LaNi2P2 [I4/mmm, no. 139] by PBE → E_f -1.01 eV per atom
Sn2GeS3 [P-3m1, no. 164] by r²SCAN (remark: doubtful: it includes the strain energy of another functional's geometry) → E_f -0.29 eV per atom
YSc2GaN4 [C2/m, no. 12] by PET-MAD-S 1.6 (machine-learned potential) → E_f -1.57 eV per atom
ZrRuN2 [P-6m2, no. 187] by MACE-MPA-0 (machine-learned potential) → E_f -0.45 eV per atom
BaCdSb2 [I4/mmm, no. 139] by PET-OMat-S (machine-learned potential) → E_f -0.60 eV per atom
InGa2Al3N6 [P3m1, no. 156] by PBE → E_f -0.75 eV per atom
AuCuSn2 [Pnnm, no. 58] by PBE (remark: doubtful: it includes the strain energy of another functional's geometry) → E_f -0.10 eV per atom
ordered Si0.5Sn0.5 [Pmma, no. 51] by LDA → E_f 0.14 eV per atom
NbTi3Si4 [Pm, no. 6] by WC (remark: doubtful: it includes the strain energy of another functional's geometry) → E_f -0.78 eV per atom
BaMgHfTiO6 [F-43m] by PBEsol → E_f -2.97 eV per atom
Cu2SiO4 [I-42m, no. 121] by r²SCAN (remark: not the ground state) → E_f -1.64 eV per atom
Pb2Bi2Te5 [R3m, no. 160] by PBE (remark: doubtful: it includes the strain energy of another functional's geometry) → E_f -0.27 eV per atom; vs measured: Pb2Bi2Te5 (P-3m1): formation enthalpy = -225 kJ/mol
Nb3Co3SnGeSi2 [Pm, no. 6] by PET-OMat-S (machine-learned potential) → E_f -0.30 eV per atom
InBNP [R3m] by PET-OMat-S (machine-learned potential) → E_f -0.19 eV per atom
HgAl2Te4 [I-4, no. 82] by MACE-MPA-0+D3(BJ) (machine-learned potential) → E_f -0.32 eV per atom
ordered AlP0.25Sb0.75 [Cmmm, no. 65] by LDA → E_f 0.14 eV per atom
ordered Ga0.4Al0.6Sb [R3m, no. 160] by PET-OMAD-S (machine-learned potential) → E_f -0.12 eV per atom
YMn3Si2 [P6/mmm] by PBE → E_f -0.35 eV per atom
In2NP [P-6m2, no. 187] by r²SCAN (remark: doubtful: it includes the strain energy of another functional's geometry) → E_f 0.61 eV per atom
ordered PbS0.875Se0.125 [Fmm2, no. 42] by r²SCAN+rVV10 (remark: doubtful: it includes the strain energy of another functional's geometry) → E_f -0.69 eV per atom
CdMnZnS3 [Imm2, no. 44] by PBEsol (remark: not the ground state) → E_f -0.61 eV per atom
Zr3C2 [R3m, no. 160] by PBE → E_f -0.77 eV per atom
Ga2AlN3 [P6_3mc, no. 186] by PET-OMAD-S (machine-learned potential) → E_f -0.90 eV per atom
ordered Ge0.2Sn0.8 [R-3m, no. 166] by PBEsol → E_f 0.03 eV per atom
monoclinic germanium monophosphide [C2/m, no. 12] by LDA (remark: doubtful: it includes the strain energy of another functional's geometry) → E_f 0.02 eV per atom; vs measured: formation enthalpy = -21 kJ/mol, or -0.109 eV/atom (298.15 K)
SiTeO4 [Cmmm, no. 65] by PBE → E_f -1.48 eV per atom
ZnSnNAs [R3m, no. 160] by PET-OMAD-S (machine-learned potential) → E_f 0.15 eV per atom
Zr2CN [Pmmn, no. 59] by PET-MAD-S 1.6 (machine-learned potential) → E_f -1.42 eV per atom
Ta3Si4C5Ge2 [Cm, no. 8] by r²SCAN → E_f 0.15 eV per atom
In2BSb3 [P-3m1, no. 164] by revPBE+D3(BJ) → E_f 0.32 eV per atom
BiSbSe3, sheet by SevenNet-l3i5 (machine-learned potential) → E_f -0.33 eV per atom
Y3Sc2AlN6 [P3m1, no. 156] by PBEsol (remark: doubtful: it includes the strain energy of another functional's geometry) → E_f -1.73 eV per atom